Calculated properties

optB86b-vdW on r²SCAN geometries predicts that gold diffusing interstitially in niobium diboride (P6/mmm, No. 191) (remark: not checked against measurements) has a ΔE (true interstitial − most stable form, on a host atom's site) of 4.42 eV.